Simulation summary

interstitial P atom beneath the C54-TiSi2(111) surface with Si termination, axes a < b < c, 1.5 P atoms/nm², most stable site up to 2.15 Å deep / rev-vdW-DF2 (remark: this method missed its lab check on pure metals; the clean surface is partly reconstructed; a host atom moved far off its site; metastable, as a structure with a displaced host atom lies over 1 eV lower) / P absorption energy E_abs referenced to gas-phase PH3 − 3/2 H2 (negative values are exothermic): 1.21 eV / energy relative to the P adatom: 2.11 eV
subsurface interstitial H under the Co/Si-terminated CoSi2(110) surface, 1.2 H atoms/nm², most stable site 2.15 to 4.3 Å deep / r²SCAN+rVV10 on rescaled rev-vdW-DF2 geometries (remark: the same calculation in rev-vdW-DF2 missed its lab check on pure metals) / dissociative absorption energy of gaseous H2 per H atom (negative for exothermic uptake): 0.80 eV / energy relative to the H adatom: 1.16 eV
subsurface boron occupying an interstitial position in Rh(111), 1.8 B atoms/nm², most stable site 2.15 to 4.3 Å deep / BEEF-vdW on rescaled rev-vdW-DF2 geometries (remark: the same calculation in rev-vdW-DF2 missed its lab check on pure metals) / B absorption energy E_abs referenced to gas-phase BH3 − 3/2 H2 (negative values are exothermic): -1.11 eV / energy relative to the B adatom: -0.09 eV
boron interstitial in the subsurface region of tetragonal MoSi2(112) (Si-terminated), 1.2 B atoms/nm², most stable site 2.15 to 4.3 Å deep / rev-vdW-DF2 (remark: this method missed its lab check on pure metals) / B absorption energy E_abs referenced to gas-phase BH3 − 3/2 H2 (negative values are exothermic): -0.34 eV / energy relative to the B adatom: -0.47 eV
subsurface interstitial P under the Ir(111) surface, 1.7 P atoms/nm², most stable site 2.15 to 4.3 Å deep / RPBE on rescaled rev-vdW-DF2 geometries (remark: the same calculation in rev-vdW-DF2 missed its lab check on pure metals; a host atom moved far off its site) / P absorption energy E_abs referenced to gas-phase PH3 − 3/2 H2 (negative values are exothermic): 2.71 eV / energy relative to the P adatom: 4.63 eV